Computed values

hafnium tungsten silicide HfWSi (Pnma), (001) facet by RPA, on RPBE's structures => adsorption energy of CO in the RPA -2.34 eV
molybdenum gallium aluminum carbide Mo4GaAlC2 (P-6m2), (0001) facet by RPA, on RPBE's structures => adsorption energy of CO in the RPA -1.82 eV
Ag2HgGeSe3S(010) surface (Cm), sites: 1 by the study of adsorption in the RPA (on RPBE's orbitals and r²SCAN+rVV10's structures) => adsorption energy of CO in the RPA -0.12 eV
YMgNi4 (F-43m), (311) surface by RPA, on RPBE's structures => adsorption energy of CO in the RPA -2.06 eV